Computed values

r2SCAN meta-GGA gives CaBi in P63/mmc, hexagonal a formation energy from the elements of -0.94 eV per atom.